Computed values

[r2SCAN + T-matrix and Boltzmann transport] beta-CSi, Li at an interstitial site, q = +1, defect density 1×10²⁰ cm⁻³, without phonon-carrier scattering (remark: this method missed its lab check on dopants that give free carriers; the defect's scattering is probably a little low; may not be converged in the phonon mesh): lattice contribution to thermal conductivity at room temperature including boundary scattering with Lb = 20 nm = 33.9 W/(m·K), lattice contribution to thermal conductivity at room temperature including boundary scattering with Lb = 100 nm = 91.0 W/(m·K), lattice contribution to thermal conductivity at room temperature including boundary scattering with Lb = 1000 nm = 205 W/(m·K)
[PBE0-D3(BJ)//ωB97X-D3(BJ)] electron-impact ion-pair formation from gas-phase LaBr3 giving LaBr2⁺ and Br⁻ (remark: not checked against measurements): thermochemical threshold at 0 K = 7.31 eV
[r2SCAN+rVV10] a free-standing (011) film of 8 cation layers cut from polar orthorhombic (Pca21) HfO2, polar axis c, with 1 H2O taken up on each face per 37 Å² cell (remark: this method missed its lab check; includes the effect of the field from its faces' net charge; rough, as the bare film leaves this phase): energy of adsorption on the initially bare film, per H2O (negative when energetically favoured) = -1.295 eV
[rev-vdW-DF2//r2SCAN+rVV10] bare Ru(0001), reaction EtSH → C2H5S* + H* (EtSH = ethanethiol), 1.01 nm² cell (remark: not checked against measurements): reaction energy from the separated reactants to the adsorbed products = -3.01 eV
[optB88-vdW//rev-vdW-DF2] CH3CHNCH3* → CH3CNCH3* + H* on Ru/Si-terminated RuSi(110) with the CsCl structure (remark: not checked against measurements): reaction energy at infinite separation of the adsorbed species = 0.00 eV
[ωB97M-V//ωB97X-D3(BJ)] Cl atom elimination from AlFCl2 upon gas-phase electron capture to leave the AlFCl⁻ anion (remark: not checked against measurements): thermochemical threshold at 0 K = 2.75 eV
[rev-vdW-DF2//r2SCAN+rVV10] Al(110) + 13.3 Cl/nm² (adsorbed on the bare surface), reaction Cl(g) → Cl(surface), 0.90 nm² slab cell (remark: r2SCAN+rVV10 missed its lab check; a rebuilt layer, which a real surface needn't reach): integral reaction energy at this coverage, averaged from zero coverage = -3.65 eV
[r2SCAN-D4//ωB97X-D3(BJ)] the gas-phase dissociative electron attachment e⁻ + MoCl6 → MoCl5⁻ + Cl (remark: not checked against measurements): thermochemical threshold at 0 K = -2.18 eV
[r2SCAN+rVV10] wurtzite GaN alloyed with Li and Ti at 12.5% and 25% of the cation sites, respectively, unstressed, disorder represented by a single Ga30Ti12Li6N48 quasirandom cell (remark: not checked against measurements): a lattice parameter = 3.230 Å, c-axis length = 5.092 Å
[r²SCAN] an O vacancy in a stack of monoclinic HfO2(010) between TiN(001) electrodes with 3.7 more O per nm², 4.3 Å from the electrode's outer plane at interface 1, in the monoclinic HfO2, at a site bonded to 4 Hf, 9.4×10¹³ per cm² (remark: one site in one model; includes a wider rearrangement of the stack; only its sign was checked against measurements): change in n-type Schottky barrier height, ΔSBH_n (positive with rising EWF) = -0.21 eV
[CCSD(T)//PBE0-D3(BJ)] the gas-phase reaction Zn(iPr)2 + NH3 → Zn(iPr)(NH2) + C3H8 (remark: not checked against measurements; the barrier from the reactants' complex may be much higher): Δ‡H (one step, 298 K, from separated reactants) = 105.7 kJ mol⁻¹
[HSE] H_i defect in amorphous In-Ga-Zn oxide, cation ratio In:Ga:Zn = 4:1:1, 174-atom supercell, sample 6, EF at the CBM, referenced to ½H2 (remark: a learned potential made the glass; not checked against measurements; includes a lasting rearrangement of the glass): formation energy of a hydroxyl with two nearby trapped electrons at the most stable site in charge state -1 = -0.61 eV
[r2SCAN+rVV10] lone Ta ad-atom on Ni(111) (remark: this method missed its lab check on metal adatoms): Ead, free-atom reference (negative for exothermic adsorption) = -6.509 eV
[GGA-PBEsol] symmetric Σ17 (410) [001] tilt grain boundary in face-centered cubic copper (remark: not checked against measurements): W_sep (work of separation) = 2.94 J m⁻²
[ωB97X-D3(BJ)] gaseous GeO2⁻, doublet, anion of: germanium dioxide: vibrational zero-point energy = 0.120 eV
[r2SCAN + T-matrix and Boltzmann transport] β-Ga2O3 in C2/m, C on O's site, threefold (two tetrahedral Ga neighbors) O site, neutral, C relaxed off the site, averaged over directions (remark: this method missed its lab check): phonon thermal conductivity at room temperature and a defect density of 1 × 10¹⁷ cm⁻³ = 18.7 W/(m·K), κ_lat(300 K) at a defect concentration of 1×10¹⁸ cm⁻³ = 18.7 W/(m·K), κL at room temperature with 1 × 10¹⁹ defects/cm³ = 18.5 W/(m·K), κL at room temperature with 1 × 10²⁰ defects/cm³ = 16.6 W/(m·K), lattice thermal conductivity at room temperature for a defect concentration of 1 × 10²¹ cm⁻³ = 11.0 W/(m·K)